Simulation summary

Within HSE06 hybrid DFT, Mg₆In₂N (space group P4/mmm) (remark: without LO-TO splitting) is found to have a highest zone-center phonon of 491 cm⁻¹.

Nb₆TaZn (space group I4/mmm) was studied in DFT (PBEsol) (remark: without LO-TO splitting), where its highest zone-center phonon equals 221 cm⁻¹.

MgBeSn2P2As2 (space group P1) (+3% biaxial strain in the (001) plane) was studied in PET-OMat-S (machine-learned potential) (remark: without LO-TO splitting), where its highest zone-center phonon equals 488 cm⁻¹.

Mo₃In (space group Pm3̄n) was studied in WC (remark: without LO-TO splitting), where its highest zone-center phonon equals 240 cm⁻¹.

Within r2SCAN meta-GGA, Sc₂RuGa (space group P4/mmm) (pressurized to 1.5 GPa) (remark: without LO-TO splitting) is found to have a highest zone-center phonon of 310 cm⁻¹.

B3N2P (space group I-4m2) was studied in r2SCAN meta-GGA (remark: without LO-TO splitting), where its highest zone-center phonon equals 1050 cm⁻¹.

TaReS₂Se₂ (space group P3m1) was studied in r2SCAN+D3(BJ) (remark: without LO-TO splitting), where its highest zone-center phonon equals 388 cm⁻¹.

Within HSE06 hybrid DFT, Co₂C (space group Pnnm) (+1.2% uniaxial deformation along [100]) (remark: without LO-TO splitting) is found to have a highest zone-center phonon of 666 cm⁻¹.